DFT results

| Crystal | Symmetry | System | Theory | Wavenumber of the lowest-lying optical phonon at the Brillouin zone centre (negative if imaginary) [cm^-1] |
|---|---|---|---|---|
| Ba2LaZrO6 | C2/m | - | GGA-PBEsol | 55.16 |
| monoclinic SnInAg10 | C2/m | biaxially strained by +3% in the (001) plane, cell otherwise fixed | PET-OMat-S (machine-learned potential) | 41.74 |